| compound | space group | functional | mean imaginary dielectric constant ε₂ due to interband transitions at wavelengths of 800 to 2500 nm |
|---|---|---|---|
| Mg3Cu4Ge4 | Immm, orthorhombic | r²SCAN | 31 |
| Y2Ni4GeSb3 | P-4m2, tetragonal | r²SCAN | 26 |
| Ba2SrAg3O6 | P4/mmm, tetragonal | r²SCAN | 3.8 |
| ScCoIn | Cmcm | r²SCAN | 26 |
| V3MoMn4 | Pmmm, orthorhombic | r²SCAN | 28 |
| Nb3NiAl3Ge2 | P-62m, hexagonal | r²SCAN | 39 |
| ScPdAu | I4mm | r²SCAN | 24 |
| Sr2PdGa3Al4 | P-4m2 | r²SCAN | 28 |